DFT results

When the (0001) facet of Y2O3 [R-3c, no. 167] (14.9 Å film) is calculated with HSE06@PBE, the E_vac − E_CBM is 0.96 eV. Experiment gives Y2O3 (Ia-3) an electron affinity of 1.84 eV.

When In5GaAs6 [Cm, no. 8] is calculated with HSE06+D3(BJ), the calculated energy gap is 0.20 eV.

When In7Mo [Im-3m, no. 229] is calculated with DFT (PBE) (remark: not the ground state), the volume per atom is 24.3 Å³/atom.

We ran DFT (PBE) on indium on the zinc site in ZnSiN2 [P3m1, no. 156] (1 in 9) (remark: doubtful) and found that its cell spin magnetic moment is 0.330 μ_B and its largest single-site spin moment (m_max) is 0.012 μ_B.

When a two-dimensional structure of VCr2SeSTe4 is calculated with DFT (PBEsol) (remark: doubtful), the mean density of states in a window of roughly ±0.4 eV centred on EF is 0.692 states/eV per atom, the spin polarization near EF is 12.71 % and the largest single-site spin moment (m_max) is 1.603 μ_B.

We ran DFT (PBEsol) on Na4Cl3F [Pm-3m, no. 221] and found that its volume per atom is 20.1 Å³/atom.

We ran DFT (PBEsol) on a neutral vacant zinc site in LiZn [P4/mmm, no. 123] (32-atom cell) and found that its average outward displacement of the defect's nearest neighbors is -0.132 Å and its maximum host-atom displacement is 0.194 Å.

We ran DFT (PBEsol) on PbSiGe2 [R3m, no. 160] and found that its lattice parameter along the a axis is 4.172 Å and its c-axis lattice parameter is 20.72 Å.

When ordered Hf0.5Zr0.5S2 [P2/m, no. 10] is calculated with DFT-LDA (remark: doubtful: it includes the strain energy of another functional's geometry), the formation energy is -1.69 eV atom⁻¹.

When Al substituting for Zn (site 1 of 3) in HgZn3S4 [Pm] (under +2% of biaxial strain in the (010) plane ({11-20} on the underlying hexagonal axes), 8.33% Al) is calculated with DFT-LDA, the calculated max. energy gap near EF is 0.756 eV and the calculated HOMO-LUMO gap is 0.000 eV.

When the (111) facet of Ag3Zn [Pm-3m, no. 221] (4.6 Å film) is calculated with vdW-DF, the mean density of states in a window of roughly ±0.2 eV centred on EF is 0.333 states/eV per atom.

When YAlSc4N6 [Cm] is calculated with DFT (PBE), the YSc2N3–AlSc2N3 mixing energy (C2/m endmembers as reference) is 11.27 meV atom⁻¹.

We ran DFT (PBE) on CdHfO3 [R32] and found that its c44 is 37.90 GPa, its polycrystalline Poisson's ratio ν (Hill average) is 0.365, its polycrystalline longitudinal sound velocity is 4.822 km/s, its aggregate shear-wave velocity VS is 2.224 km/s and its θD^el is 313.1 K.

When Sn2S3Se [Cm] is calculated with r²SCAN+D3(BJ)-ATM (remark: doubtful), the orientationally averaged effective hole mass (harmonic average) is 0.562 m_e.

We ran DFT (PBEsol) on a neutral H interstitial in VPt3 [Pm-3m] (32-atom cell, Pt-rich) (remark: doubtful: it includes the strain energy of another functional's geometry) and found that its formation energy is 0.23 eV.

When the (101) facet of TlSe [I4/mcm, no. 140] (7.8 Å film) is calculated with HSE03 (remark: doubtful: the cells may differ in a second way, such as a distortion that only some of them made, so their differences needn't come from the stated change), the E_vac − E_CBM is 4.08 eV.

When the (11-20) facet of ordered AlAs0.5Sb0.5 [R3m, no. 160] (6.3 Å film) is calculated with HSE06 hybrid DFT, the calculated energy gap is 0.67 eV.

When the (100) facet of FeMoSi2 [P2_1, no. 4] (9.3 Å film) is calculated with DFT (PBE), the E_vac − EF is 3.65 eV.

We ran DFT (PBE) on the (111) facet of fcc Ag (21.5 Å film) and found that its γ_surf is 0.75 J/m2. Measurements on Ag (Fm-3m) find a mean surface energy of 1.14 J/m² (crystal-vapor).

When a neutral vacant silicon site in ordered Si0.125Ge0.875 [P-42m, no. 111] (under -1.5% of biaxial strain in the (001) plane, 32-atom cell) is calculated with DFT (PBEsol), the calculated HOMO-LUMO gap is 0.000 eV.

We ran DFT (PBEsol) on TiTaSi4 [Amm2, no. 38] and found that its formation energy is -0.52 eV atom⁻¹.

We ran r2SCAN meta-GGA on bromine on the tellurium site in Sc6NiTe2 [P31m, no. 157] (1 in 6) and found that its mean density of states in a window of roughly ±0.4 eV centred on EF is 0.950 states/eV per atom.

We ran DFT (PBE) on the (11-20) facet of AgGaO2 [P3m1, no. 156] (7.8 Å film) (remark: doubtful: it includes the strain energy of another functional's geometry) and found that its γ_surf is -0.20 J/m2.

When Ti4CN [F222, no. 22] is calculated with GFN1-xTB (tight binding), the volume per atom is 12.5 Å³/atom.

We ran EAM (force field) on FeCoNi [P3m1] and found that its volume per atom is 11.2 Å³/atom.

When the (100) facet of orthorhombic LiGaS2 (13.1 Å film) is calculated with DFT (PBEsol), the E_vac − E_CBM is 3.62 eV.

When a two-dimensional structure of MnBi2Se2Te2 [R-3m, no. 166] (1 layer) is calculated with PET-OMat-S+D3(BJ) (machine-learned potential), the energy of cleavage is 0.36 J/m2.

When a neutral molybdenum-on-sulfur antisite in WMoS2Se2 [P-6m2, no. 187] (24-atom cell, from the pure elements) is calculated with DFT (PBE) (remark: doubtful: it includes the strain energy of another functional's geometry), the formation energy is 5.17 eV.

We ran PET-OMat-S (machine-learned potential) on the (11-20) facet of ordered Ga0.5Al0.5N [R3m, no. 160] (9.5 Å film) and found that its γ_surf is 1.99 J/m2.

When the (001) facet of C54 TiSi2 (10.6 Å film) is calculated with MS2, the mean density of states in a window of roughly ±0.2 eV centred on EF is 0.534 states/eV per atom.

When a two-dimensional structure of WVS4 [Pmmn, no. 59] (2 layers) is calculated with PBE+SOC, the density of states at the Fermi energy is 0.491 states/eV per atom.

When silicon on the gallium site (site 1 of 3) in ordered Ga0.6Al0.4As [Cm, no. 8] (1 in 9) is calculated with vdW-DF2 (remark: doubtful: it includes the strain energy of another functional's geometry), the energy of substitution is 1.30 eV.